DFT (r2SCAN) predicts that the (1 1 0) facet of Ti-Ag compound Ti4Ag3 (I4/mmm) (6.1 Å thick layer) has a density of states within about 0.2 eV of the Fermi energy of 1.433 states/eV per atom.